First-principles data

When the Ca₆ZrO₈(211) surface in Fm3̄m is calculated with RPBE, the adsorption energy of whole CH4 in RPBE is -0.13 eV.
When the Y₅Ge₃(0001) surface in P6₃/mcm is calculated with RPBE, the adsorption energy of whole CH4 in RPBE is -0.09 eV.